rev-vdW-DF2 predicts that the reaction cyclo[C(CCH2)CCCHCH]* → CH2CC(C)CHCHC* on Ni/Si-terminated NiSi(111) (remark: not checked against measurements) has an energy change of the surface reaction, each species adsorbed on its own of 1.13 eV.